Computed values

| Crystal | Case | Method | Remark | Reaction energy ΔE_r (E_FS − E_IS) [eV] |
|---|---|---|---|---|
| Si2N2O on Si(001) | Si dangling bond (backed by three Si, a centre of the Pb family) near the interface, 0.8 Å into the Si from interface 1, total charge 0, reaction: Si-H → bare Si + H in a nearby bond | RPBE | one path at one site in one model; the same calculation in HSE06 missed its lab check | 1.69 |
| near-interface Si dangling bond with three C back-bonds at Al2O3/4H-SiC(0001) | 0.8 Å into the 4H-SiC from interface 1, the Si face, (0001), of 4H-SiC against Al2O3, total charge 0, reaction: Si• + HF → Si-F + H | DFT (r2SCAN) | one path at one site in one model; not checked against measurements | 0.12 |
| N_2O≡Si dangling bond near the Si(001)/Si4O5N2 interface | 1.9 Å into the amorphous Si4O5N2 from interface 1, total charge 0, reaction: Si• + H2O → Si-OH + H | hybrid DFT (HSE06) | one path at one site in one model; an end point may not be fully relaxed; the path dips below its start; not checked against measurements | -0.05 |
| As dangling bond (back-bonded to two Ga and one Al) near the Al2O3/As-terminated GaAs(001) interface | 1.0 Å into the GaAs from interface 2, the lower As-terminated (001) face of GaAs against Al2O3, total charge +1, reaction: As-H + H on an anion → bare As + H2 | hybrid DFT (HSE06) | one path at one site in one model; the bonds that change differ from those named; an end point may not be fully relaxed; the path dips below its start; the reactants have a lower arrangement; not checked against measurements | -1.77 |